First-principles data

Formula; Case; Functional; Remark; N(film)–Ta(electrode) contacts per unit interface area [per nm²]; Length of the shortest contact between nitrogen in the film and tantalum in the electrode [Å]; Mean interfacial bond length between film N and electrode Ta [Å]; Al(film)–Ta(electrode) contacts per unit interface area [per nm²]; Length of the shortest contact between aluminum in the film and tantalum in the electrode [Å]; Mean interfacial bond length between film Al and electrode Ta [Å]
(0001)-oriented wurtzite Al0.67Sc0.33N between short-circuited tantalum-terminated TaC(111) electrodes; rock-salt TaC strained to fit a film 8 cation layers thick, ordered alloy with the less common cation in zigzag chains, sharp interfaces, single domain, polarized toward the interface in question; r2SCAN+rVV10; not checked against measurements; 10.9; 2.58; 2.61; 21.7; 2.81; 2.82
Ta(110)/wz-Al0.67Sc0.33N(0001)/Ta(110) heterostructure under short-circuit conditions; 8 cation planes thick, ordered alloy with zigzag chains of the rarer cation, bcc Ta strained to fit the film, single domain, at the interface that the polarization points toward; r2SCAN+rVV10; "not checked against measurements; the electrode is strained by up to 5.2%; an interface reacted"; 6.0; 2.64; 2.78; 20.5; 2.83; 2.95